Calculated properties

HSE06 with spin–orbit coupling gives an AlAsSb (Sb content 18.75%)/InAs heterostructure, pseudomorphic on InP(110) a band offset CBM(InAs) − CBM(AlAs0.8125Sb0.1875) of -0.859 eV, a band offset VBM(AlAs0.8125Sb0.1875) − VBM(InAs) of -0.369 eV, a theoretical energy gap of AlAs0.8125Sb0.1875 of 1.603 eV and a theoretical energy gap of InAs of 0.375 eV.
r2SCAN meta-GGA gives Be on 4H-SiC(000-1) a specific interface energy γ_i of 2.05 J/m^2.
r2SCAN meta-GGA predicts that hydrogen interstitial at the interface between CoSi2(001) and Si(001), with half an atomic layer of cobalt (1.69×10¹⁴ per cm²) (remark: an idealized interface; this method failed its lab check) has an electron Schottky barrier height shift, doped minus undoped of -0.04 eV.
r2SCAN with HSE06 band edges gives ZnO(0001) contacted by Y5Ge3 (remark: this method failed its lab check) an n-SBH of -0.64 eV and a p-SBH of 3.14 eV.
r2SCAN meta-GGA gives AlAs(110) contacted by MoIr3 a specific interface energy γ_i of 1.39 J/m^2.
r2SCAN+rVV10 gives the I-42d ZnSiAs2(110)/F-43m AlP(110) heterointerface (remark: not checked against measurements) a band offset VBM(ZnSiAs2) − VBM(AlP) of 0.94 eV and a band offset CBM(ZnSiAs2) − CBM(AlP) of 0.38 eV.
r2SCAN with HSE06 band edges gives crystalline TiVN2 on amorphous Al2O3 with 4.5 O/nm² between them (remark: a learned potential made the glass; doubtful) a p-SBH of 2.889 eV.
r2SCAN+rVV10 with HSE06 band edges gives the I4/mmm Ba2SnO4(001)/Cmce BaB2Se6(001) heterointerface a band offset VBM(Ba2SnO4) − VBM(BaB2Se6) of 0.76 eV and a band offset CBM(Ba2SnO4) − CBM(BaB2Se6) of 2.59 eV.
r2SCAN with HSE06's opening predicts that a-SiO2/largely crystalline HfO2 with a dipole layer of mixed oxide, 75% Ga plus 25% Y (remark: a learned potential made the glass) has a theoretical slab band gap of 4.943 eV.
r2SCAN+rVV10 predicts that P6_3/mcm Ti5Si3(10-10) on top of Pnma Ca2SiO4(010) (remark: this method failed a lab check: work of separation) has a work of separation (WoS) of 1.44 J/m^2.
HSE06 hybrid DFT gives substitutional P on the As site at the Pd(001)/GaAs(001) interface (1.56×10¹⁴ per cm²) (remark: an idealized interface; the same calculation in r2SCAN failed its lab check on Si and Ge) a barrier height for electrons (Φ_B,n) of 0.79 eV and a φ_B,p of 0.56 eV.
r2SCAN+rVV10 with HSE06 band edges gives the F-43m AlP(110)/F-43m CdTe(110) heterointerface a band offset VBM(AlP) − VBM(CdTe) of -0.10 eV and a band offset CBM(AlP) − CBM(CdTe) of 0.87 eV.
r2SCAN+rVV10 gives P2_1 HfZrO4(001) [ferroelectric hafnia (100)] on top of C2/c LuNbO4(010) a work of separation (WoS) of 2.35 J/m^2, a shortest nearest-neighbour distance across the interface of 2.25 angstrom and an interface dipole of 0.23 eV.
r2SCAN+rVV10 predicts that Pm-3m SrTiO3(110) on top of Pnma Sn2S3(101) has a work of separation (WoS) of 0.24 J/m^2, a shortest nearest-neighbour distance across the interface of 2.63 angstrom and an interface dipole of 0.04 eV.
r2SCAN with HSE06's opening predicts that SiO2(amorphous)/HfO2(largely crystalline) with a layer of 50% Tc–50% Y mixed oxide containing 3.6×10¹⁴ cations/cm² (remark: a learned potential made the glass; this method failed its lab check) has a theoretical slab band gap of 2.146 eV.
r2SCAN with HSE06 band edges predicts that Si(001) contacted by Ir2Si, with Sn segregation (remark: this method failed its lab check) has an n-SBH of 0.61 eV and a p-SBH of 0.51 eV.
r2SCAN+rVV10 gives Pnma AlO2H(100) on top of Pnma GeSe(100) a work of separation (WoS) of 0.31 J/m^2, a shortest nearest-neighbour distance across the interface of 2.81 angstrom and an interface dipole of -0.12 eV.
r2SCAN+rVV10 gives the MnSe2 bilayer (remark: this method failed a lab check: work of separation) a reversible work of separation per unit interface area of 0.304 J/m^2.
r2SCAN+rVV10 predicts that a Tl(0001)/ZrO2(101) (tetragonal zirconia structure) stack has a separation between the metal and substrate slabs of 2.60 angstrom.
r2SCAN meta-GGA predicts that the interface between crystalline TaTi and a-Al2O3, with 7 O/nm² at the interface (remark: a learned potential made the glass; this method failed its lab check) has a WF_eff of 3.724 eV.
r2SCAN+rVV10 with HSE06 band edges gives a film of Fm-3m NbN(100) on F-43m BN(100) (remark: this method failed a lab check: a barrier's change between two metals on one substrate) an n-SBH of 4.04 eV and a p-SBH of 1.75 eV.
r2SCAN meta-GGA gives AlGaAs2(001) contacted by K a specific interface energy γ_i of -0.31 J/m^2.
r2SCAN meta-GGA gives the interface between largely disordered Ba and a-ZrO2, with 4.5 O/nm² at the interface (remark: a learned potential made the glass) a separated-electrode WF of 2.625 eV.
r2SCAN+rVV10 with HSE06 band edges gives the I-42d AgAlTe2(110)/P-4m2 CdZnTe2(112) [zincblende (110)] heterointerface, coincidence cell 2 (remark: not checked against measurements) a band offset VBM(AgAlTe2) − VBM(CdZnTe2) of -0.07 eV and a band offset CBM(AgAlTe2) − CBM(CdZnTe2) of 0.36 eV.